Simulation summary

crystal, space group, theory, alloy formation enthalpy from the P63mc parent compounds BeO and MgO [meV per atom]
MgBeO₂ (magnesium beryllium oxide), Pmc2₁, PET-OMAD-S (machine-learned potential), 75.50